First-principles data

## Co6CuPt12 [R-3, no. 148]
r²SCAN results
3d-projected local density of states at the Fermi level per eV per cobalt atom: 0.91
5d-projected local density of states at the Fermi level per eV per platinum atom: 0.61
3d-projected local density of states at the Fermi level per eV per copper atom: 0.22

## CuNaSe3 [C2/c, no. 15]
r²SCAN results
3d-projected local density of states at the Fermi level per eV per copper atom: 0.22
4p-projected local density of states at the Fermi level per eV per selenium atom: 0.38

## Al4La3 [Cmcm, no. 63]
r²SCAN results
5d-projected local density of states at the Fermi level per eV per lanthanum atom: 0.79
4f-projected local density of states at the Fermi level per eV per lanthanum atom: 0.073
3p-projected local density of states at the Fermi level per eV per aluminum atom: 0.29

## V4AlC2As [P-6m2]
r²SCAN results
3d-projected local density of states at the Fermi level per eV per vanadium atom: 0.86
3p-projected local density of states at the Fermi level per eV per aluminum atom: 0.12
2p-projected local density of states at the Fermi level per eV per carbon atom: 0.064
4s-projected local density of states at the Fermi level per eV per arsenic atom: 0.057
4p-projected local density of states at the Fermi level per eV per arsenic atom: 0.089

## BBi2Sc6 [Fm-3m, no. 225]
r²SCAN results
3d-projected local density of states at the Fermi level per eV per scandium atom: 0.83
2p-projected local density of states at the Fermi level per eV per boron atom: 0.20
6s-projected local density of states at the Fermi level per eV per bismuth atom: 0.018
6p-projected local density of states at the Fermi level per eV per bismuth atom: 0.044

## AuNb2Ta [Cmmm, no. 65]
r²SCAN results
5d-projected local density of states at the Fermi level per eV per tantalum atom: 0.67
4d-projected local density of states at the Fermi level per eV per niobium atom: 0.67
5d-projected local density of states at the Fermi level per eV per gold atom: 0.13

## Ag6LaZn6 [Immm, no. 71]
r²SCAN results
5d-projected local density of states at the Fermi level per eV per lanthanum atom: 1.23
4f-projected local density of states at the Fermi level per eV per lanthanum atom: 0.092
4d-projected local density of states at the Fermi level per eV per silver atom: 0.046
3d-projected local density of states at the Fermi level per eV per zinc atom: 0.008

## La2Zn4Al3Ge [P-4m2]
r²SCAN results
5d-projected local density of states at the Fermi level per eV per lanthanum atom: 0.49
4f-projected local density of states at the Fermi level per eV per lanthanum atom: 0.093
3d-projected local density of states at the Fermi level per eV per zinc atom: 0.011
3p-projected local density of states at the Fermi level per eV per aluminum atom: 0.29
4s-projected local density of states at the Fermi level per eV per germanium atom: 0.088
4p-projected local density of states at the Fermi level per eV per germanium atom: 0.22

## Ta5NbMn4 [P4/mmm]
r²SCAN results
5d-projected local density of states at the Fermi level per eV per tantalum atom: 0.26
4d-projected local density of states at the Fermi level per eV per niobium atom: 0.76
3d-projected local density of states at the Fermi level per eV per manganese atom: 0.28

## Ru3ZnZr4 [Pmmm, no. 47]
r²SCAN results
4d-projected local density of states at the Fermi level per eV per zirconium atom: 0.31
4d-projected local density of states at the Fermi level per eV per ruthenium atom: 0.18
3d-projected local density of states at the Fermi level per eV per zinc atom: 0.007

## La2Pt3ScSn4 [P-4m2, no. 115]
r²SCAN results
5d-projected local density of states at the Fermi level per eV per lanthanum atom: 0.43
4f-projected local density of states at the Fermi level per eV per lanthanum atom: 0.085
3d-projected local density of states at the Fermi level per eV per scandium atom: 0.68
5d-projected local density of states at the Fermi level per eV per platinum atom: 0.23
5s-projected local density of states at the Fermi level per eV per tin atom: 0.046
5p-projected local density of states at the Fermi level per eV per tin atom: 0.28

## Rh3Y4Zr [I4/mcm, no. 140]
r²SCAN results
4d-projected local density of states at the Fermi level per eV per yttrium atom: 0.93
4d-projected local density of states at the Fermi level per eV per zirconium atom: 1.27
4d-projected local density of states at the Fermi level per eV per rhodium atom: 0.33

## CaSb2 [P2_1/m, no. 11]
r2SCAN+rVV10 results
3d-projected local density of states at the Fermi level per eV per calcium atom: 0.11
5s-projected local density of states at the Fermi level per eV per antimony atom: 0.024
5p-projected local density of states at the Fermi level per eV per antimony atom: 0.21

## Pa2AsON [P3m1]
r²SCAN results
6d-projected local density of states at the Fermi level per eV per protactinium atom: 0.092
5f-projected local density of states at the Fermi level per eV per protactinium atom: 0.45
4s-projected local density of states at the Fermi level per eV per arsenic atom: 0.00
4p-projected local density of states at the Fermi level per eV per arsenic atom: 0.012
2p-projected local density of states at the Fermi level per eV per oxygen atom: 0.008
2p-projected local density of states at the Fermi level per eV per nitrogen atom: 0.015

## IrLaMg2 [Cmcm, no. 63]
r²SCAN results
5d-projected local density of states at the Fermi level per eV per lanthanum atom: 1.11
4f-projected local density of states at the Fermi level per eV per lanthanum atom: 0.15
5d-projected local density of states at the Fermi level per eV per iridium atom: 0.50

## Zr2V3Fe [R-3m]
r²SCAN results
4d-projected local density of states at the Fermi level per eV per zirconium atom: 0.52
3d-projected local density of states at the Fermi level per eV per vanadium atom: 0.91
3d-projected local density of states at the Fermi level per eV per iron atom: 0.33